DFT results

[DFT-PBEsol] rutile TiO2 with 2 W for Ti and 1 Ti vacancy in 8 formula units, lowest arrangement found, stress-free, space group C2/m, the ideal rutile cell's axes a ≤ b, single domain at 0 K and fixed strain (remark: the same calculation in r2SCAN+rVV10 missed its lab check; undoped rutile TiO2 comes out much too soft): dielectric constant along b between fields of ±1 MV/cm = 98.3, b-axis polarisation at 1 MV/cm relative to zero field = 8.62 μC/cm², energy-storage density W at E = 1 MV/cm (E ∥ b) = 4.31 J/cm³
[rev-vdW-DF2//r²SCAN+rVV10] clean Ru(0001), reaction RuO4 → RuO3* + O* at a full inhibitor layer of C6H6 (bound by C6H6 → C6H6*; 2.5 per nm²), slab cell with a surface area of 1.57 nm² (remark: not checked against measurements; includes a rearrangement of the surface; the inhibitors move aside, over an unknown barrier): reaction energy to the adsorbed products, relative to the separated reactants = -4.11 eV
[CCSD(T)//PBE0-D3(BJ)] gas-phase reaction Rh(EtCp)(chd) → Rh(cyclo[CH2CHCHCHCHCH]) + EtCpH, EtCpH: 1-ethylcyclopentadiene, chd: 1,3-cyclohexadiene (remark: the same calculation in ωB97M-V missed its lab check on main-group barriers; the saddle lies below the separated products): single-step activation enthalpy at 298 K = 301.7 kJ/mol
[B2GP-PLYP-D3(BJ)//ωB97X-D3(BJ)] gas-phase dissociation dmamp → CH2NMe2 + Me2CO, parent molecule: 1-dimethylamino-2-methyl-2-propoxyl radical (remark: not checked against measurements): bond dissociation energy D_0 = -0.45 eV
[harmonic transition-state theory on optB88-vdW//rev-vdW-DF2] surface step C2H6(ads) → C2H5(ads) + H(ads) on CsCl-structured RuSi(110) with mixed Ru/Si termination (remark: the same calculation in rev-vdW-DF2 missed its lab check on barriers): log10 kf(200 °C) in s⁻¹ = 1.0, log10 kf(300 °C) in s⁻¹ = 2.8, log10 kf(400 °C) in s⁻¹ = 4.1, log₁₀(k_−1/s⁻¹), reverse step, per site with θ = 1 for each reacting adsorbate, T = 300 °C = 7.3, log₁₀ of the surface reaction probability per collision from the gas phase at 300 °C = -8.9
[HSE06 on r²SCAN geometries] amorphous multicomponent oxide with In, Ga and Zn cations in a mole ratio of 2:1:1, In atom (bonded to 5 O; 2.57 Å from the defect) at an O vacancy holding two H (charge +2; as one H on metal and a hydroxyl; the missing O was bonded to 3 In; nearest metals In at 1.9 Å, In at 2.1 Å, In at 2.3 Å, In at 3.1 Å and Ga at 3.3 Å) (remark: such values missed their lab check, which had only other elements; a learned potential made the glass): ¹¹⁵In quadrupolar coupling constant C_Q = 223 MHz
[r²SCAN+rVV10] organosilicate glass (SiCOH) with one methyl group to three Si (modelled as Si30C10O55H30), one CO2 molecule, at one cell's bottleneck, centred 1.24 Å from the nearest atom of the undisturbed glass, closest contact C to H 2.37 Å, at the transition state (remark: the glass is a bond-switching model; one of the path's saddles is unconfirmed, so the barrier may be too low): 7th highest guest harmonic frequency in the frozen-host approximation = 130 1/cm, 8th highest guest harmonic frequency in the frozen-host approximation = 50 1/cm
[RPBE//rev-vdW-DF2] reaction Rh(CH2CHCH)* → Rh* + CH2CHCH* on Si-terminated MnP-type RhSi(011) (axes b < a < c) (remark: this method puts whole depositions too far uphill): reaction energy relative to isolated adsorbed species, without coadsorbate interactions = 0.17 eV